First-principles data

Formula  Symmetry  System  Method  Remark  Result
BaGeTeO6  P-31c  conduction electrons  HSE06+SOC  -  Seebeck coefficient at 900 K (doping 1e+18 per cm³) -547 μV/K; Seebeck coefficient at 900 K (doping 1e+19 per cm³) -350 μV/K; Seebeck coefficient at 900 K (doping 1e+20 per cm³) -167 μV/K
Ca5(BO3)3F  Cm  conduction electrons  r²SCAN+SOC  -  Seebeck coefficient at 900 K (doping 1e+18 per cm³) -573 μV/K; Seebeck coefficient at 900 K (doping 1e+19 per cm³) -376 μV/K; Seebeck coefficient at 900 K (doping 1e+20 per cm³) -188 μV/K; Seebeck coefficient at 900 K (doping 1e+21 per cm³) -48 μV/K
Hf3SiO8  P-43m  mobile holes (h⁺)  r²SCAN+SOC  The holes are so heavy that they may hop rather than move in bands, which the calculation assumes  Seebeck coefficient at 900 K (doping 1e+18 per cm³) 914 μV/K; Seebeck coefficient at 900 K (doping 1e+19 per cm³) 716 μV/K; Seebeck coefficient at 900 K (doping 1e+20 per cm³) 518 μV/K; Seebeck coefficient at 900 K (doping 1e+21 per cm³) 318 μV/K
K2LiVO4  C2/m  mobile holes (h⁺)  HSE06+SOC  The holes are so heavy that they may hop rather than move in bands, which the calculation assumes  Seebeck coefficient at 900 K (doping 1e+18 per cm³) 902 μV/K; Seebeck coefficient at 900 K (doping 1e+19 per cm³) 703 μV/K; Seebeck coefficient at 900 K (doping 1e+20 per cm³) 505 μV/K; Seebeck coefficient at 900 K (doping 1e+21 per cm³) 308 μV/K
SrBi2B4O10  P-1  conduction electrons  r²SCAN+SOC  The electrons are so heavy that they may hop rather than move in bands, which the calculation assumes  Seebeck coefficient at 900 K (doping 1e+18 per cm³) -748 μV/K; Seebeck coefficient at 900 K (doping 1e+19 per cm³) -550 μV/K; Seebeck coefficient at 900 K (doping 1e+20 per cm³) -351 μV/K; Seebeck coefficient at 900 K (doping 1e+21 per cm³) -149 μV/K
CuZn2AlS4  I-42m  conduction electrons  HSE06+SOC  -  Seebeck coefficient at 900 K (doping 1e+18 per cm³) -449 μV/K; Seebeck coefficient at 900 K (doping 1e+19 per cm³) -256 μV/K; Seebeck coefficient at 900 K (doping 1e+20 per cm³) -107 μV/K
MgCdTe2  Cm  electrons  HSE06+SOC  -  Seebeck coefficient at 900 K (doping 1e+18 per cm³) -402 μV/K; Seebeck coefficient at 900 K (doping 1e+19 per cm³) -213 μV/K; Seebeck coefficient at 900 K (doping 1e+20 per cm³) -80 μV/K
Li3AlMo2O6(AsO4)2  P-1  mobile holes (h⁺)  r²SCAN+SOC  -  Seebeck coefficient at 900 K (doping 1e+18 per cm³) 859 μV/K; Seebeck coefficient at 900 K (doping 1e+19 per cm³) 661 μV/K; Seebeck coefficient at 900 K (doping 1e+20 per cm³) 463 μV/K; Seebeck coefficient at 900 K (doping 1e+21 per cm³) 267 μV/K
P2TeO6F2  P-3  mobile holes (h⁺)  HSE06+SOC  -  Seebeck coefficient at 900 K (doping 1e+18 per cm³) 771 μV/K; Seebeck coefficient at 900 K (doping 1e+19 per cm³) 573 μV/K; Seebeck coefficient at 900 K (doping 1e+20 per cm³) 375 μV/K; Seebeck coefficient at 900 K (doping 1e+21 per cm³) 182 μV/K
Be(OH)2  P212121  mobile holes (h⁺)  HSE06+SOC  -  Seebeck coefficient at 900 K (doping 1e+18 per cm³) 893 μV/K; Seebeck coefficient at 900 K (doping 1e+19 per cm³) 694 μV/K; Seebeck coefficient at 900 K (doping 1e+20 per cm³) 497 μV/K; Seebeck coefficient at 900 K (doping 1e+21 per cm³) 303 μV/K
Ba2TeSe  R-3m  electrons  HSE06+SOC  -  Seebeck coefficient at 900 K (doping 1e+18 per cm³) -633 μV/K; Seebeck coefficient at 900 K (doping 1e+19 per cm³) -435 μV/K; Seebeck coefficient at 900 K (doping 1e+20 per cm³) -242 μV/K; Seebeck coefficient at 900 K (doping 1e+21 per cm³) -88 μV/K
Ba2Ca2P2O  I4/mmm  mobile holes (h⁺)  r²SCAN+SOC  The undoped crystal's own electrons and holes change the coefficient by 10 μV/K or more up to 10¹⁸ per cm³ at 900 K, and the second set's often at heavier doping and lower temperature too. Those values hang on the gap, and on giving electrons and holes the same relaxation time. r2SCAN usually makes a gap too narrow. HSE06 gives these bands a gap of 1.09 eV  Seebeck coefficient at 900 K (doping 1e+18 per cm³) 327 μV/K; Seebeck coefficient at 900 K (doping 1e+19 per cm³) 429 μV/K; Seebeck coefficient at 900 K (doping 1e+20 per cm³) 250 μV/K; Seebeck coefficient at 900 K (doping 1e+21 per cm³) 124 μV/K